First-principles data

a (010)-oriented InBNP surface (No. 8) (6.0 Å thick film) was studied in GGA-PBEsol, where its ionization energy equals 4.92 eV. Within GGA-PBEsol, a (11-20)-oriented RbNbCl6 surface (No. 166) (14.4 Å thick film) is found to have an ionization energy of 7.29 eV. Within GGA-PBEsol, a (010)-oriented Pb2Sn2SeTe3 surface (No. 12) (4.4 Å thick film) is found to have an ionization energy of 4.47 eV. Within GGA-PBEsol, a (010)-oriented PbS2 surface (No. 58) (10.5 Å thick film) is found to have an ionization energy of 4.25 eV.